Computed values

amorphous In-Ga-O with In:Ga = 1:2, O atom (bonded to 2 In and 2 Ga; 2.23 Å from the defect) at an O vacancy holding one H (charge -1; as H on metal; the missing O was bonded to 1 In and 3 Ga; nearest metals Ga at 1.4 Å, Ga at 2.0 Å, Ga at 2.3 Å, In at 3.1 Å and Ga at 3.3 Å) by HSE06 on r²SCAN geometries (remark: such values missed their lab check; a learned potential made the glass; metals trap two of the electrons, and in HSE06 such forms are almost never as stable as charge +1) -> NQCC C_Q for ¹⁷O 3.30 MHz
theta-TaN(0001) terminated by Ta, ordered monolayer of the amine C12H27N (R-NH2 → RNH2*, R = dodecyl), 3.84 molecules per nm², 2 per cell by BEEF-vdW on rev-vdW-DF2 geometries (remark: not checked against measurements; the uncoated surface has a lower, rebuilt form) -> monolayer formation energy per molecule from the uncoated substrate and the vapor (negative values favorable) -1.53 eV
diffusion of the interstitial H along the Σ3 (112)[1-10] symmetric tilt grain boundary in fluorite CoSi2 by DFT-r2SCAN (remark: not checked against measurements) -> barrier height for diffusive migration along [1-10] 0.34 eV, barrier height for diffusive migration along [11-1] 0.75 eV, minimum migration barrier over directions, relative to the bulk value 0.13 eV, migration barrier in the easiest direction minus the bulk's, plus the segregation energy -0.33 eV
Al(C2H5)3 adsorbed on Al-terminated RuAl(100) precovered with 1.9 dmbd per nm², 1.61 nm² cell, dmbd: 2,3-dimethylbutadiene by RPBE//rev-vdW-DF2 (remark: the same calculation in rev-vdW-DF2 missed its lab check on clean surfaces; the clean surface's cell may differ in width) -> weakening of adsorption relative to the clean surface (positive if weaker) 1.58 eV